Computed values

Calculations on Ba₆In₂O₉ (space group I4/m, tetragonal) with r2SCAN, without spin-orbit coupling, over all directions yield a mean electron mass of 0.43 m_e.